MnNi₃CuIn (No. 160) was studied in r2SCAN, where its volume equals 12.9 Å³/atom.
Within r2SCAN, TiCoH5 (Imm2) is found to have a volume of 7.1 Å³/atom.
K₂NbCl₆ (No. 128) was studied in r2SCAN+rVV10, where its volume equals 26.3 Å³/atom.
NiMnF₆ (No. 148) was studied in r2SCAN+U+rVV10, where its volume equals 11.1 Å³/atom.
MgFeRhS₄ (No. 74) was studied in r2SCAN, where its volume equals 18.2 Å³/atom.
Na₄Al₂Si₄O₁₂(O₂) (No. 42) was studied in r2SCAN, where its volume equals 13.9 Å³/atom.
Within r2SCAN, Cu₂ZnO₄ (No. 227) is found to have a volume of 10.1 Å³/atom.
Within r2SCAN+rVV10, Sr3Sc2O5Br2 (I4/mmm) is found to have a volume of 17.4 Å³/atom.
Li₂MnFeO₄ (No. 113) was studied in r2SCAN+U, where its volume equals 9.1 Å³/atom.
Mg₂ScRuO₆ (No. 1) was studied in r2SCAN, where its volume equals 10.7 Å³/atom.
TiMn (No. 221) was studied in r2SCAN, where its volume equals 13.9 Å³/atom.
Within r2SCAN, NbW₉ (No. 123) is found to have a volume of 16.1 Å³/atom.